We ran MACE-MPA-0 (machine-learned potential) on Ir2AgCuAl6 (space group P3m1) and found that its lowest ω_opt(Γ) (< 0 if imaginary) is 64.86 cm⁻¹.